Calculated properties

crystal, symmetry, theory, result
CsCl-type lanthanum arsenide, -, r2SCAN+rVV10, occupied As 4p band center relative to the Fermi level -1.98 eV
La4AsTe2S, P2/m, r2SCAN+rVV10, occupied As 4p band center relative to the Fermi level -2.73 eV; electron occupation of the 5s subshell per tellurium atom 1.6; occupied Te 5s band center relative to the Fermi level -11.95 eV; electron occupation of the 5p subshell per tellurium atom 4.4; occupied Te 5p band center relative to the Fermi level -3.64 eV; electron occupation of the 3p subshell per sulfur atom 4.5
KNp2S4, P2/m, r2SCAN+rVV10, occupied S 3p band center relative to the Fermi level -3.10 eV
monoclinic Ag2As3Se6, C2/m, DFT-r2SCAN, occupied Se 4p band center relative to the Fermi level -3.04 eV
Y8GeBi3Te4, R-3m, r2SCAN+rVV10, occupied Te 5p band center relative to the Fermi level -4.32 eV
monoclinic RbAm2Cl8 (rubidium americium chloride), C2/m, r2SCAN+rVV10, occupied Cl 3p band center relative to the Fermi level -2.06 eV
rhombohedral La8PtAs3Te4, R-3m, r2SCAN+rVV10, occupied As 4s band center relative to the Fermi level -10.50 eV; electron occupation of the 4p subshell per arsenic atom 3.8; occupied As 4p band center relative to the Fermi level -2.51 eV; electron occupation of the 5s subshell per tellurium atom 1.6; occupied Te 5s band center relative to the Fermi level -11.83 eV; electron occupation of the 5p subshell per tellurium atom 4.4
monoclinic Ac4B4Br5, C2/m, r2SCAN+rVV10, occupied Br 4p band center relative to the Fermi level -5.71 eV